Simulation summary

* SnHfSe₂Te₂ [C2/m], (100) in-plane biaxial strain of +2%: r2SCAN+D3(BJ) energy relative to the unstrained cell 5.427 meV/atom, mean in-plane stress, positive in tension 1.345 GPa
* Ga₄In₃P₆As [R3m], (0001) in-plane biaxial strain of -1.5%: r²SCAN energy relative to the unstrained cell 5.446 meV/atom, mean in-plane stress, positive in tension -2.596 GPa
* NiTiGe [Pnma], (001) in-plane biaxial strain of +1.5%: PET-OMat-S+D3(BJ) (machine-learned potential) energy relative to the unstrained cell 4.453 meV/atom, mean in-plane stress, positive in tension 3.542 GPa
* Ba2SrPbSe4 [P2/m], +1.5% biaxial strain in the (001) plane: PET-OMat-S (machine-learned potential) energy relative to the unstrained cell 2.816 meV/atom, mean in-plane stress, positive in tension 0.872 GPa
* Ir2SbAsSe2 [P21], -2.25% uniaxial strain along [001]: r²SCAN energy relative to the unstrained cell 9.017 meV/atom, uniaxial stress, positive in tension -6.860 GPa
* zinc telluride [F4̄3m], +3% shear, axes [001] and [110]: r²SCAN energy relative to the unstrained cell 2.704 meV/atom, shear stress 1.010 GPa
* CoPtO₂ delafossite, +1.5% shear, axes [0001] and [112̄0]: CHGNet 0.3.0 (machine-learned potential) energy relative to the unstrained cell 0.260 meV/atom, shear stress 0.520 GPa
* 2H-tungsten disulphide [P6₃/mmc], uniaxial strain ε = +2% along [11̄00]: rev-vdW-DF2 energy relative to the unstrained cell 4.670 meV/atom, uniaxial stress, positive in tension 4.336 GPa
* cubic cadmium(II) telluride, uniaxial strain ε = -0.8% along [110]: LDA energy relative to the unstrained cell 0.314 meV/atom, uniaxial stress, positive in tension -0.354 GPa
* rock-salt PbSe [Fm-3m], -1% biaxial strain in the (110) plane: GFN1-xTB (tight binding) energy relative to the unstrained cell 2.885 meV/atom, mean in-plane stress, positive in tension -1.824 GPa
* HgBa₂O₂Br₂ [C2/m], uniaxial strain ε = -1.2% along [001]: PBEsol energy relative to the unstrained cell 0.484 meV/atom, uniaxial stress, positive in tension -0.505 GPa
* ordered Cd₀.₂Zn₀.₈Se₀.₂Te₀.₈ [R3m], (101̄0) in-plane biaxial strain of +2.4%: Stillinger-Weber (force field) energy relative to the unstrained cell 8.740 meV/atom, mean in-plane stress, positive in tension 2.074 GPa
* Ti₆O [P3̄1m], uniaxial strain ε = +3.6% along [0001]: GFN1-xTB (tight binding) energy relative to the unstrained cell 11.77 meV/atom, uniaxial stress, positive in tension 5.801 GPa
* TlCsO₂ [R3̄m], (0001) in-plane biaxial strain of -0.75%: PBEsol energy relative to the unstrained cell 1.272 meV/atom, mean in-plane stress, positive in tension -1.323 GPa
* TiSi₄C₅ [I4̄], (001) in-plane biaxial strain of +1.2%: GFN1-xTB (tight binding) energy relative to the unstrained cell 2.673 meV/atom, mean in-plane stress, positive in tension 3.144 GPa
* Ba4N2HI [R-3m], +2.25% uniaxial strain along [0001], other dimensions held: r²SCAN energy relative to the unstrained cell 2.622 meV/atom, uniaxial stress, positive in tension 1.327 GPa
* ordered Sc₀.₂₅Ga₀.₂₅Al₀.₅N [P3m1], uniaxial strain ε = -1% along [0001]: LDA energy relative to the unstrained cell 0.900 meV/atom, uniaxial stress, positive in tension -2.401 GPa
* HfGeO4 [Cmmm], +3% biaxial strain in the (001) plane: MACE-MPA-0 (machine-learned potential) energy relative to the unstrained cell 18.80 meV/atom, mean in-plane stress, positive in tension 8.571 GPa
* ordered Cd₀.₄Zn₀.₆Se₀.₆Te₀.₄ [R3m], (112̄0) in-plane biaxial strain of +0.5%: PBEsol energy relative to the unstrained cell 0.368 meV/atom, mean in-plane stress, positive in tension 0.447 GPa
* SnLiAs [R3̄m], (101̄0) in-plane biaxial strain of -1%: LAK energy relative to the unstrained cell 0.758 meV/atom, mean in-plane stress, positive in tension -0.502 GPa
* delta-gallium(II) selenide, uniaxial strain ε = -1% along [112̄0]: PBEsol+D3 energy relative to the unstrained cell 0.719 meV/atom, uniaxial stress, positive in tension -0.900 GPa
* rutile stannic oxide, (100) in-plane biaxial strain of -1%: PBEsol energy relative to the unstrained cell 2.075 meV/atom, mean in-plane stress, positive in tension -2.570 GPa
* ordered Mg₀.₅Zn₀.₅O [R3m], (101̄0) in-plane biaxial strain of +3.6%: MACE-MPA-0+D3(BJ) (machine-learned potential) energy relative to the unstrained cell 17.38 meV/atom, mean in-plane stress, positive in tension 6.346 GPa
* NaLi2MoF6 [R-3], -3% uniaxial strain along [0001]: MACE-MPA-0 (machine-learned potential) energy relative to the unstrained cell 2.838 meV/atom, uniaxial stress, positive in tension -2.136 GPa
* ZnCs₄P₂ [R3̄m], +1.6% biaxial strain parallel to (0001), zero out-of-plane strain: SevenNet-l3i5+D3(BJ) (machine-learned potential) energy relative to the unstrained cell 1.916 meV/atom, mean in-plane stress, positive in tension 0.424 GPa
* Zn₅MgO₆ [P3̄m1], uniaxial strain ε = +1% along [0001]: MACE-MPA-0 (machine-learned potential) energy relative to the unstrained cell 0.746 meV/atom, uniaxial stress, positive in tension 2.371 GPa
* ordered In₀.₂₅Ga₀.₇₅Te₀.₇₅Se₀.₂₅ [P3m1], (0001) in-plane biaxial strain of -0.75%: r2SCAN+D3(BJ) energy relative to the unstrained cell 1.016 meV/atom, mean in-plane stress, positive in tension -0.725 GPa
* NbLa₂KO₆ [C2/m], (001) in-plane biaxial strain of -2%: PET-MAD-S 1.6 (machine-learned potential) energy relative to the unstrained cell 7.881 meV/atom, mean in-plane stress, positive in tension -4.091 GPa
* ordered CdS₀.₂Se₀.₂Te₀.₆ [R3m], uniaxial strain ε = +0.8% along [0001]: PBEsol energy relative to the unstrained cell 0.344 meV/atom, uniaxial stress, positive in tension 0.448 GPa
* GaInZn₄O₇ [P6₃/mmc], +3% strain along [11̄00], no Poisson relaxation: r²SCAN energy relative to the unstrained cell 7.641 meV/atom, uniaxial stress, positive in tension 6.814 GPa
* Be₃HgS₃Se [R3m], uniaxial strain ε = +2% along [112̄0]: vdW-DF2 energy relative to the unstrained cell 1.816 meV/atom, uniaxial stress, positive in tension 1.570 GPa
* HgRb₂GeSe₄ [I4̄2m], -1.5% biaxial strain parallel to (100), zero out-of-plane strain: rSCAN energy relative to the unstrained cell 3.137 meV/atom, mean in-plane stress, positive in tension -1.019 GPa